Calculated properties

Q: What does r2SCAN+rVV10 give for a random substitutional alloy of Hg0.743Zn0.257Se [F-43m]?
A: The formation energy is -0.37 eV/atom.

Task: estimate the r2SCAN+rVV10 result for the (101) surface of Zn2BaSb2 [Pnma] (top layer Zn (out of BaZn), then Ba (out of BaZn) and Sb).
Answer: E_surf 0.65 J/m^2

Q: What does r2SCAN+rVV10 give for the (111) surface of C24H32CuN4O6 [P-1] (top layer H, then a half layer of H, C (out of CH), C (out of CH), H, a half layer of C, C, H, H (out of CH), H (out of CH), C, CO, a half layer of H and C2H3ON)?
A: The shift of the outer H atoms toward the vacuum, relative to the slab midplane is 0.06 Å.

Task: estimate the r2SCAN with HSE06 band edges result for a N substitutional on O in lanthanum zirconium oxide pyrochlore (48f site at (0.42, 0.12, 0.12), most favorable growth conditions for the defect).
Answer: defect formation energy E^f for a mid-gap Fermi level 1.30 eV

Q: What does r2SCAN+rVV10 with HSE06 band edges give for a Sn substitutional on Bi in Bi3AcS6 [P21/m] (crystallographic site 2e, x/a = 0.06, y/b = 0.25, z/c = 0.16) (remark: further charges may be stable)?
A: The emission linewidth at 300 K for hole capture by the -1 charge state is 0.37 eV.

Task: estimate the DFT (r2SCAN) result for the (103) surface of Ti2Sc2SbAs [I4mm] (top layer Ti, then Sb).
Answer: electron work function 3.67 eV

Q: What does r2SCAN+rVV10 give for the (11-1) surface of InAgTeS [Cc] (top layer Ag, then S, from the bulk band edges)?
A: The valence band maximum below the vacuum level is 5.66 eV.

Task: estimate the hybrid DFT (HSE06) result for the (001) surface of RbC2N7O6 [P-1] (ending in O over N, from the bulk band edges).
Answer: valence band maximum below the vacuum level 8.42 eV

Task: estimate the DFT (r2SCAN) result for the (001) surface of Sc4CON2 [I4/mmm] (top layer Sc2N2, then Sc2CO).
Answer: electron work function 3.00 eV

Q: What does r2SCAN with HSE06 band edges give for a F substitutional on Se in GaZn2AgSe4 [I-42m]?
A: The emission linewidth at 300 K for hole capture by the -1 charge state is 0.34 eV.

Task: estimate the DFT (r2SCAN) result for the (10-1) surface of NiNb2P [P21/m] (top layer P, then Nb).
Answer: E_surf 2.70 J/m^2

Task: estimate the hybrid DFT (HSE06) result for the (100) surface of VTaO5 [P21/c] (top layer O, then V and O, from the bulk band edges).
Answer: electron affinity (EA) 5.93 eV

Q: What does DFT (r2SCAN) give for the (001) surface of iron digermanide (FeGe2) [C2/m] (top layer Ge, then Fe)?
A: The shift of the outer Ge atoms toward the vacuum, relative to the slab midplane is -0.27 Å.

Q: What does r2SCAN+rVV10 with HSE06 band edges give for a Ce substitutional on In in AlIn7As8 [F-43m] (Wyckoff position 4a (0, 0, 0))?
A: The (0/+1) defect level above the top of the valence band is 0.17 eV and the donor ionization energy (0/+1) is 0.52 eV.

Q: What does r2SCAN+rVV10 with HSE06 band edges give for a Bi vacancy in Bi3O2S3 [I4/mmm] (site 4e, (x, y, z) = (0, 0, 0.21), μ limit with the lowest defect E_form) (remark: further charges may be stable)?
A: The formation energy (charge -3, Fermi level at VBM) is 2.09 eV.

Task: estimate the r2SCAN+rVV10 result for the (100) surface of rock-salt CsH [Fm-3m] (ending in CsH over CsH).
Answer: shift of the outer Cs atoms toward the vacuum, relative to the slab midplane 0.00 Å and shift of the outer H atoms toward the vacuum, relative to the slab midplane -0.05 Å

Q: What does r2SCAN with HSE06 band edges give for a H interstitial defect in PtSi3As2 [P1]?
A: The (0/+1) defect level above the top of the valence band is 0.75 eV and the donor ionization energy (0/+1) is 0.01 eV.

Task: estimate the r2SCAN+rVV10 result for the (100) surface of GaBa3S4Br [Pnma] (top layer Br, then S, from the bulk band edges).
Answer: valence band maximum below the vacuum level 6.06 eV

Task: estimate the r2SCAN with HSE06 band edges result for an Al-on-In antisite in AlIn3P4 [P-43m] (under the most favorable growth conditions for the defect).
Answer: formation energy (charge 0, Fermi level at VBM) 0.06 eV

Q: What does r2SCAN+rVV10 with HSE06 band edges give for a Ca-on-K antisite in C12H16CaK2N12O16 [C2/m] (remark: further charges may be stable)?
A: The emission linewidth at 300 K for hole capture by the 0 charge state is 1.12 eV.

Q: What does r2SCAN with HSE06 band edges give for a Cl substitutional on F in BaPF7 [P-1] (crystallographic site 2i, (x, y, z) = (0.28, 0.59, 0.59)) (remark: further charges may be stable)?
A: The zero-phonon transition energy for electron capture by the q = +1 defect is 6.83 eV, the reorganization energy for electron capture by the q = +1 defect is 2.28 eV, the mean phonon energy Eph for capture of an electron by the +1 charge state is 45 meV, the lower-bound Huang-Rhys factor for capture of an electron by the defect with charge +1 is 50.7, the classical nonradiative multiphonon (NMP) barrier for electron capture in charge state +1 is 2.27 eV and the luminescence band maximum for radiative capture of an electron by the defect with charge +1 is 4.55 eV.

Q: What does r2SCAN with HSE06 band edges give for O vacancy in V2WO8 [Cm] (site 2a at 0.0 0 0.62, in the growth that favours it most) (remark: further charges may be stable)?
A: The formation energy (charge +2, Fermi level at VBM) is -4.61 eV and the formation energy (charge +1, Fermi level at VBM) is -2.21 eV.

Q: What does DFT (r2SCAN) give for the (0001) surface of V2TaB6 [P6/mmm] (top layer 6 B, then TaV2)?
A: The electron work function is 6.24 eV.

Task: estimate the hybrid DFT (HSE06) result for the (310) surface of NiMg3O4 [Pm-3m] (top layer Mg2O2, then MgNiO2, from the bulk band edges).
Answer: electron affinity (EA) 0.73 eV

Task: estimate the DFT (r2SCAN) result for the (110) surface of Heusler Ru2MnGa [Fm-3m] (ending in Ru2MnGa over Ru2MnGa).
Answer: electron work function 4.57 eV

Q: What does r2SCAN with HSE06 band edges give for S vacancy in LaAgOS [P4/nmm] (remark: further charges may be stable; The perfect crystal gains by a distortion that a defect or a carrier set off in another calculation, so it is probably unstable at 0 K, and these numbers are for the undistorted form)?
A: The emission linewidth at 300 K for electron capture by the +1 charge state is 0.38 eV.

Task: estimate the r2SCAN+rVV10 with HSE06 band edges result for a C substitutional on As in K3BAs2 [C2/c] (remark: further charges may be stable).
Answer: zero-phonon transition energy for electron capture by the q = 0 defect 0.75 eV, reorganization energy for electron capture by the q = 0 defect 0.38 eV, mean phonon energy Eph for capture of an electron by the 0 charge state 38 meV, lower-bound Huang-Rhys factor for capture of an electron by the defect with charge 0 9.8, classical nonradiative multiphonon (NMP) barrier for electron capture in charge state 0 0.10 eV and luminescence band maximum for radiative capture of an electron by the defect with charge 0 0.38 eV

Task: estimate the hybrid DFT (HSE06) result for a defect pair of a Sc substitutional on Mg and a F substitutional on O in magnesium monoxide (MgO) [Fm-3m] (remark: another spin is within 0.1 eV).
Answer: total magnetisation (charge state 0) 2 μ_B

Q: What does r2SCAN+rVV10 with HSE06 band edges give for Cu on Ge's site in Cu2CdGeTe4 [I-42m] (remark: further charges may be stable)?
A: The unpaired electron count at charge -2 is 1.

Q: What does DFT (r2SCAN) give for the (111) surface of iron trialuminide (FeAl3) [P42/mnm] (top layer Al, then 2 Al, from the bulk band edges)?
A: The valence band maximum below the vacuum level is 4.49 eV.

Task: estimate the DFT (r2SCAN) result for the (010) surface of Ru3LuO9 [P21/m] (top layer 0.5 O (out of LuO3), then 2 O, from the bulk band edges).
Answer: electron affinity (EA) 5.78 eV

Task: estimate the DFT (r2SCAN) result for the (001) surface of Pd2PrSi2 [I4/mmm] (top layer Pr, then Si and, on the other side, top layer Si, then 2 Pd).
Answer: average surface energy 1.62 J/m^2 and mean direction-averaged surface stress (tensile positive) 0.5 N/m